1. sodium yttrium oxide (NaYO2) (#194): DFT (r2SCAN) enthalpy of formation -3.02 eV atom⁻¹
2. Yb3AuHg2Cd3 (#189): DFT (r2SCAN) density 11.15 g/cm³, E_hull (compound itself excluded from the hull) 9 meV atom⁻¹, E_coh 2.06 eV atom⁻¹, DOS at E_F 0.97 per eV per atom